Calculated properties

We ran ωB97M-V//ωB97X-D3(BJ) on the gas-phase dissociative electron attachment e⁻ + CO(OH)2 → HOCO⁻ + OH (parent molecule: carbonic acid) (remark: not checked against measurements) and found that its thermodynamic energy threshold E_thr at 0 K is 3.30 eV. We ran PBE0-D3(BJ)//ωB97X-D3(BJ) on O⁺ fragment ion production via e⁻ + AsO2Br → AsOBr + O⁺ + 2e⁻ in the gas phase (remark: not checked against measurements) and found that its thermodynamic energy threshold E_thr at 0 K is 16.63 eV. We ran r2SCAN-D4//ωB97X-D3(BJ) on the gas-phase dissociative ionization e⁻ + AlH2(iBu) → AlH2 + iBu⁺ (rearranged) + 2 e⁻ (remark: not checked against measurements) and found that its thermodynamic energy threshold E_thr at 0 K is 9.48 eV. When the gas-phase dissociative ionization e⁻ + MgCp(SMe) → MgCp + SMe⁺ + 2 e⁻ is calculated with PBE0-D3(BJ)//ωB97X-D3(BJ) (remark: not checked against measurements), the thermodynamic energy threshold E_thr at 0 K is 12.25 eV. When electron-impact ion-pair formation from gas-phase MoBr(CO)2 producing MoBr(CO)⁻ and CO⁺ is calculated with PBE0-D3(BJ)//ωB97X-D3(BJ) (remark: not checked against measurements; a ground state's spin is unsure), the thermodynamic energy threshold E_thr at 0 K is 13.89 eV. When the gas-phase dissociative ionization e⁻ + Sn(OtBu) → Sn + OtBu⁺ (rearranged) + 2 e⁻ is calculated with r2SCAN-D4//ωB97X-D3(BJ) (remark: not checked against measurements; an atom's spin-orbit lowering may be too small), the thermodynamic energy threshold E_thr at 0 K is 9.10 eV. When the gas-phase dissociative ionization e⁻ + RhCp(CO)(NCMe) → RhCp(CO)⁺ + MeCN + 2 e⁻ (NCMe: acetonitrile) is calculated with B2GP-PLYP-D3(BJ)//ωB97X-D3(BJ) (remark: not checked against measurements), the thermodynamic energy threshold E_thr at 0 K is 8.38 eV. When the gas-phase dissociative ionization e⁻ + Ir(MeCp)(CO)2 → Ir(MeCp)(CO) + CO⁺ + 2 e⁻ is calculated with ωB97M-V//ωB97X-D3(BJ) (remark: not checked against measurements; a ground state's spin is unsure), the thermodynamic energy threshold E_thr at 0 K is 17.01 eV.